First-principles data

fluorinated (-111) surface of monoclinic HfO2 with 18.3 F atoms per nm², top Hf atom (originally bonded to 6 F; already out on the surface, 6.3 Å from its lattice site) carrying 4 acac (the surface has 4 F fewer), in a rebuilt form of the surface, 1.31 nm² cell by r2SCAN+rVV10 (remark: a state may be metastable; crowded by its periodic images; the surface has many rebuilt forms, and lower ones may exist; the surface is metastable, as it has a lower form) → Bader charge of the Hf atom 2.85 e, total ligand charge by Bader partitioning -2.53 e, distance the Hf atom is displaced outwards 0.02 Å, shortest Hf-surface bond distance, d_min 2.14 Å, number of remaining Hf–surface bonds 2